crystal, symmetry, system, theory, remark, result
Te₂SeSO₈, "Cm, No. 8", -, r2SCAN, -, directional harmonic mean hole mass ⟨1/mh*⟩⁻¹ 3.494 m_e; enthalpy of mixing ΔH_mix from the Ima2 end members TeSeO₄ and TeSO₄ -0.844 meV atom⁻¹
ordered Cs₀.₅Rb₀.₅BrF₆, "R-3m, No. 166", -, LAK, doubtful, directional harmonic mean hole mass ⟨1/mh*⟩⁻¹ 6.923 m_e
Sn₂BO₃Cl, "P321, No. 150", -, HSE06, -, directional harmonic mean hole mass ⟨1/mh*⟩⁻¹ 0.972 m_e
AgCd₂BSe₄, "I-4, No. 82", -, r2SCAN, -, directional harmonic mean hole mass ⟨1/mh*⟩⁻¹ 0.250 m_e; Hill-averaged shear modulus GH 20.23 GPa; Hill-averaged Young's modulus 54.78 GPa; C11 82.85 GPa; C12 53.38 GPa; C13 53.00 GPa
ordered MgSe₀.₅Te₀.₅, "R-3m, No. 166", -, PBEsol, -, directional harmonic mean hole mass ⟨1/mh*⟩⁻¹ 0.299 m_e; Hill-averaged shear modulus GH 37.58 GPa; Hill-averaged Young's modulus 92.40 GPa; C11 106.0 GPa; C12 31.50 GPa
AgBO2, I-42d, -, LDA, doubtful, directional harmonic mean hole mass ⟨1/mh*⟩⁻¹ 2.313 m_e
MgAlGaSe2Te2, C2, -, mTASK, doubtful, directional harmonic mean hole mass ⟨1/mh*⟩⁻¹ 0.459 m_e
Be₈SeO₇, "P3m1, No. 156", -, PBEsol, -, directional harmonic mean hole mass ⟨1/mh*⟩⁻¹ 0.762 m_e; Hill-averaged shear modulus GH 114.1 GPa; Hill-averaged Young's modulus 282.4 GPa; highest Γ-point phonon frequency of the simulation cell 902.0 cm^-1; median of the energy distribution of optical transitions 10.60 eV; enthalpy of mixing ΔH_mix from the P63mc end members BeO and BeSe 235.0 meV atom⁻¹
KScSeS, "C2/m, No. 12", -, PBEsol, -, directional harmonic mean hole mass ⟨1/mh*⟩⁻¹ 0.399 m_e; Hill-averaged shear modulus GH 30.07 GPa; Hill-averaged Young's modulus 74.54 GPa; highest Γ-point phonon frequency of the simulation cell 306.4 cm^-1; νH 0.239; vL (polycrystal) 5.076 km s⁻¹
NbSeSI₂, "P-1, No. 2", -, rVV10, -, directional harmonic mean hole mass ⟨1/mh*⟩⁻¹ 1.419 m_e; Hill-averaged shear modulus GH 12.79 GPa; Hill-averaged Young's modulus 32.48 GPa; νH 0.270
Mg₂VI₆, "C2/m, No. 12", "atomically thin sheet, layer count 2", r²SCAN+rVV10, -, directional harmonic mean hole mass ⟨1/mh*⟩⁻¹ 3.307 m_e; largest local spin magnetic moment μ_spin 2.790 μB
ScBiTe3, R3m, -, rVV10, -, directional harmonic mean hole mass ⟨1/mh*⟩⁻¹ 0.395 m_e; Hill-averaged shear modulus GH 19.53 GPa; Hill-averaged Young's modulus 49.17 GPa; C11 66.80 GPa; C12 20.43 GPa
ordered Rb₀.₅K₀.₅NaSe, "P4mm, No. 99", -, vdW-DF3-opt2, doubtful, directional harmonic mean hole mass ⟨1/mh*⟩⁻¹ 1.205 m_e
KLi₂AcBi₂, "P-3m1, No. 164", -, r²SCAN-L, -, directional harmonic mean hole mass ⟨1/mh*⟩⁻¹ 0.237 m_e
Sn₂PbMg₂Se₂Te₃, "Immm, No. 71", -, r2SCAN, -, directional harmonic mean hole mass ⟨1/mh*⟩⁻¹ 0.136 m_e
ordered PtSnMo₀.₅W₀.₅S₆, "C2, No. 5", -, rev-vdW-DF2, doubtful, directional harmonic mean hole mass ⟨1/mh*⟩⁻¹ 0.610 m_e